Calculated properties

- bare Cu(111), reaction [C2H5O]* + HfCp(NMe2)3 → NMe2* + [C2H5O]Hf(C5H5)(NMe2)2 (HfCp(NMe2)3 = (cyclopentadienyl)tris(dimethylamido)hafnium) at a full inhibitor layer of ethanol (bound by EtOH → C2H5O* + ½ H2; 4.7 per nm²), 1.48 nm² cell, gas at 10 Pa: transition-state theory on optB88-vdW//r2SCAN+rVV10 (remark: not checked against measurements; an unconfirmed saddle; the separated products may be too high; with estimated vibrations) log10 of net reaction events per site per second at 150 °C, disregarding competing reactions -6.0, log10 of net reaction events per site per second at 250 °C, disregarding competing reactions -5.4, log10 of net reaction events per site per second at 350 °C, disregarding competing reactions -4.9
- amorphous SiO2 with 4.1 OH/nm², reaction O-H* + Ru(cymene)(chd) → O-Ru(chd)(cymene·H)* (Ru(cymene)(chd) = (1,3-cyclohexadiene)(p-cymene)ruthenium) at a full inhibitor layer of bis(dimethylamino)dimethylsilane (bound by SiMe2(NMe2)2 + H* → SiC4H12N* + C2H7N; 2.1 per nm²), lateral cell area 1.45 nm², under 10 Pa of gas: transition-state theory on ωB97M-V//r2SCAN+rVV10 (remark: not checked against measurements; from a constrained structure, not a true saddle; one patch of a glass that a learned potential made; the product can fall back, so it assumes a further step that takes 1 s; the slab has a lower form; with estimated vibrations) log10 of net reaction events per site per second at 150 °C, disregarding competing reactions -26.2, log10 of net reaction events per site per second at 250 °C, disregarding competing reactions -24.3, log10 of net reaction events per site per second at 350 °C, disregarding competing reactions -23.0
- amorphous WO3 with 4.1 OH/nm² (model of the native oxide on W), reaction O-H* + Hf(NEtMe)4 → O-Hf(NEtMe)3* + HNEtMe (Hf(NEtMe)4 = tetrakis(ethylmethylamido)hafnium), lateral cell area 1.46 nm², under 10 Pa of gas: transition-state theory on r2SCAN+rVV10 (remark: this method missed its lab check on sticking probabilities; an upper limit; no saddle was found; one patch of a glass that a learned potential made) log10 of net reaction events per site per second at 150 °C, disregarding competing reactions 4.1, log10 of net reaction events per site per second at 250 °C, disregarding competing reactions 4.1, log10 of net reaction events per site per second at 350 °C, disregarding competing reactions 4.0, log10 of net reaction events per site per second at 450 °C, disregarding competing reactions 4.0
- Mo (110), bare, reaction MoO2Cl2 → MoO2Cl* + Cl* at a full inhibitor layer of hexamethyldisilazane (bound by SiMe3(NHSiMe3) → SiC3H10N* + SiC3H9*; 1.3 per nm²), less one molecule per cell,, lateral cell area 1.54 nm², under 10 Pa of gas: transition-state theory on r2SCAN+rVV10 (remark: not checked against measurements; an upper limit; with estimated vibrations) log10 of net reaction events per site per second at 250 °C, disregarding competing reactions 4.2, log10 of net reaction events per site per second at 400 °C, disregarding competing reactions 4.2, log10 of net reaction events per site per second at 550 °C, disregarding competing reactions 4.1
- bare TiN(100) surface, reaction WF6 → WF5* + F* at a full inhibitor layer of aniline (bound by aniline → C6H6N* + ½ H2; 4.5 per nm²), lateral cell area 1.78 nm², under 10 Pa of gas: transition-state theory on rev-vdW-DF2//r2SCAN+rVV10 (remark: not checked against measurements; from a constrained structure, not a true saddle; other bonds change too; the top may be a constrained point on the way into the layer; with estimated vibrations) log10 of net reaction events per site per second at 250 °C, disregarding competing reactions -12.0, log10 of net reaction events per site per second at 400 °C, disregarding competing reactions -9.2, log10 of net reaction events per site per second at 550 °C, disregarding competing reactions -7.4
- Ru (0001), bare, reaction Hf(NMe2)4 → C8H23HfN4* + H* (by C-H scission; Hf(NMe2)4 = tetrakis(dimethylamido)hafnium) at a full inhibitor layer of chlorotrimethylsilane (bound by SiMe3Cl → SiC3H8Cl* + ½ H2; 1.9 per nm²), lateral cell area 1.57 nm², under 10 Pa of gas: transition-state theory on optB88-vdW//r2SCAN+rVV10 (remark: not checked against measurements; an unconfirmed saddle; assumes that the H is carried off; other bonds change too; the inhibitors move aside, over an unknown barrier; with estimated vibrations) log10 of net reaction events per site per second at 150 °C, disregarding competing reactions 4.1, log10 of net reaction events per site per second at 250 °C, disregarding competing reactions 4.1, log10 of net reaction events per site per second at 350 °C, disregarding competing reactions 4.0
- model of the native oxide film on cobalt, wurtzite CoO(0001) with bridging OH at a surface density of 5.7 nm⁻², reaction Ru(tmm)(CO)3 → Ru(tmm)(CO)2* + CO (Ru(tmm)(CO)3 = tricarbonyl(trimethylenemethane)ruthenium) at a full inhibitor layer of acetylacetone (enol) (bound by Hacac + OH* → C5H7O2* + H2O; 2.8 per nm²), lateral cell area 1.40 nm², under 10 Pa of gas: transition-state theory on rev-vdW-DF2//r2SCAN+rVV10 (remark: not checked against measurements; a higher saddle may lie on the way; this method nearly closes the oxide's gap; with estimated vibrations) log10 of net reaction events per site per second at 150 °C, disregarding competing reactions -28.0, log10 of net reaction events per site per second at 250 °C, disregarding competing reactions -22.8, log10 of net reaction events per site per second at 350 °C, disregarding competing reactions -19.2
- O-Ru(CO)3(tmm·H)* on amorphous Al2O3 (7.2 OH nm⁻²) formed by chemisorption of Ru(tmm)(CO)3 at a surface O-H site, reaction Ru(CO)3(tmm·H)* + H2 → RuH(CO)3* + tmm·H2, lateral cell area 1.11 nm², under 10 Pa of gas: transition-state theory on optB88-vdW//r2SCAN+rVV10 (remark: not checked against measurements; one patch of a glass that a learned potential made; the precursor's own reaction is doubtful; the slab has a lower form) log10 of net reaction events per site per second at 150 °C, disregarding competing reactions -12.5, log10 of net reaction events per site per second at 250 °C, disregarding competing reactions -9.5, log10 of net reaction events per site per second at 350 °C, disregarding competing reactions -7.4, log10 of net reaction events per site per second at 450 °C, disregarding competing reactions -6.0